Computed values

[optB86b-vdW] Bi₄BaO₆Cl₂ (I4/mmm), neutral bismuth vacancy (VBi) (site 1 of 2), cell size N_atoms = 26: density of electronic states g(E) within roughly 0.4 eV on either side of the Fermi level = 0.720 states/eV per atom
[BEEF-vdW] Ti₃Te₅ (P1̄), substitutional sulfur on the tellurium site (STe) (site 4 of 5), 1 of 20 replaced: density of electronic states g(E) within roughly 0.4 eV on either side of the Fermi level = 0.751 states/eV per atom
[HSE06] PdMg₂O₄ (Cmmm), substitutional platinum on the palladium site (PtPd), 1 of 4 replaced: calculated largest spacing between adjacent energy levels near the Fermi level = 3.253 eV, calculated HOMO-LUMO gap = 3.253 eV
[PBEsol] Co₂TiSc (Fm3̄m) (remark: without LO-TO splitting): highest Γ-point phonon frequency = 292 cm⁻¹
[PBEsol] Mg2YGa4 (C2/c): a-axis lattice constant = 16.26 Å, b-axis length = 5.788 Å, c-axis length = 5.809 Å, crystal density = 5.094 g cm⁻³, mean nearest-neighbour distance = 2.661 Å, conventional-cell β = 96.75 deg
[rev-vdW-DF2] ordered W₀.₁₂₅Mo₀.₈₇₅ (P4/mmm): density of electronic states g(E) within roughly 0.4 eV on either side of the Fermi level = 0.670 states/eV per atom
[r²SCAN] SrIr2CuGa4 (R-3m): volume = 17.9 Å³ per atom
[rSCAN] ordered In₀.₄Al₀.₆P (Cm), neutral indium on the phosphorus site (InP) (site 5 of 5), cell size N_atoms = 30: calculated largest spacing between adjacent energy levels near the Fermi level = 0.379 eV, calculated HOMO-LUMO gap = 0.099 eV